Calculated properties

* Si₃N₄ on polar-face Al₀.₂₅Ga₀.₇₅N, N atom (bonded to 3 Si at 1.66 to 1.73 Å; 2.3 Å from the defect's centre; 3.9 Å into the amorphous Si3N4 from the interface at the N face (000-1) of Al0.25Ga0.75N) at an N vacancy (charge -1; 4.0 Å into the amorphous Si3N4 from the interface at the N face (000-1) of Al0.25Ga0.75N) in a stack: PBEsol ΔSCF on HSE06 geometries (remark: atoms' shifts narrowly missed their lab check; one small model of the interface; a bond of the stack has broken; includes this model's interface dipole) N 1s CLS vs. the mean BE in the defect-free Al₀.₂₅Ga₀.₇₅N interior -0.69 eV, initial-state N 1s CLS vs. the mean line of the defect-free Al₀.₂₅Ga₀.₇₅N interior -1.39 eV, screening contribution to the N 1s core-level shift, referenced to the average inside the Al₀.₂₅Ga₀.₇₅N without the defect 0.70 eV
* MoO₂Cl₂* dissociation to MoOCl₂* + O* on CO/Mo(110) with 7.1 CO species/nm², A = 1.12 nm²: harmonic transition-state theory on optB88-vdW//rev-vdW-DF2 (remark: the same calculation in rev-vdW-DF2 missed its lab check on clean surfaces' barriers; it may split as it lands; may be too fast, as any rise to the separated fragments isn't counted) log10 of the forward rate constant in s⁻¹ at 200 °C 9.5, log10 of the forward rate constant in s⁻¹ at 300 °C 10.1, log10 of the forward rate constant in s⁻¹ at 400 °C 10.6
* O at the Σ19 (116)[1-10] symmetric tilt grain boundary in bcc W, one solute atom per 0.62 nm²: RPBE (remark: only its sign in r2SCAN was checked against measurements) solute-induced change in the work of separation per solute atom in the Rice-Wang model, solute staying where cleavage leaves it (negative = embrittling) -1.67 eV
* hexagonal lanthanum oxide, Si_La-v_O complex, charge 0, spin 1/2, on the O site with 4 La at a mean 2.39 Å, about Cs symmetry, nucleus: La with 7 O at 2.36 to 2.77 Å, 3.99 Å from the atom with the most spin, mean of 2 alike: PBEsol on HSE06 geometries (remark: hardly checked against measurements for such a metal; this charge is never the stable one; the orbital term is left out, and may be large; the isotropic part lacks core polarization) isotropic HFCC for lanthanum-139 7.92 MHz, anisotropic ¹³⁹La hyperfine coupling constant b (A∥ = a + 2b) 0.24 MHz
* gas-phase ligand exchange between Pt(CH₂CHCH₂)₂ and Ga(CH₃)₃ to form Pt(CH₂CHCH₂)(CH₃) and Ga(CH₂CHCH₂)(CH₃)₂: ωB97M-V//ωB97X-D3(BJ) Eckart transmission coefficient for the highest-energy transition state at 100 °C 1, Eckart transmission coefficient for the highest-energy transition state at 200 °C 1, Eckart transmission coefficient for the highest-energy transition state at 300 °C 1, Eckart transmission coefficient for the highest-energy transition state at 400 °C 1
* thermal ALD of Ni2Al3 on Al-terminated Ni2Al3(10-11) from Ni(acac)2, then Al(C2H5)3, doses: 10 Pa for 2 s then 100 Pa for 10 s, with 5 s purges, acac: acetylacetonate: a mean-field microkinetic model on r2SCAN+rVV10//rev-vdW-DF2 (worse than guessing on published processes) (remark: this model missed its lab check; the precursor already loosens a ligand as it lands; the model has no sink for the precursor's carbon, so any that stays limits growth; no growth of Ni2Al3, with solid C favoured; that may be false, as this functional puts deposition too far uphill; the co-reactant alone keeps depositing its own metal) net Al growth per cycle at 200 °C 0.00 atoms/nm², net Ni growth per cycle at 200 °C 0.00 atoms/nm², net Al growth per cycle at 400 °C 0.00 atoms/nm², net Ni growth per cycle at 400 °C 0.00 atoms/nm²
* polar o-HfO₂ with 12.5% of the cations replaced by La and 3.12% of the O sites left vacant as compensation, film orientation (111), biaxial strain 0%, one Hf₂₈La₄O₆₂ SQS, switching path: uniform, via Pbcm, oxygen through the cation planes: r2SCAN+rVV10 (remark: not checked against measurements; includes an atom's hop to another site) ferroelectric switching barrier 188.3 meV per formula unit, end-point energy difference of the switching path (final minus initial) at fixed dopant arrangement 56.4 meV per formula unit, spontaneous polarization Ps (half the switched charge along c) 73.9 μC/cm2, spontaneous polarization in the film thickness direction 42.8 μC/cm2
* step CH₃OH* → CH₃* + OH* on the (0001) surface of ruthenium precovered with 1.9 (Cp) per nm², A = 1.59 nm²: harmonic transition-state theory on rev-vdW-DF2 (remark: this method missed its lab check on clean surfaces' barriers) log10 of the forward rate constant in s⁻¹ at 200 °C -2.6, log10 of the forward rate constant in s⁻¹ at 300 °C 0.2, log10 of the forward rate constant in s⁻¹ at 400 °C 2.2, log10 of the backward rate constant in site⁻¹ s⁻¹ at 300 °C and unit coverages -8.1, base-10 logarithm of the reaction probability per incident gas molecule at 300 °C, if not blocked by the layer -11.1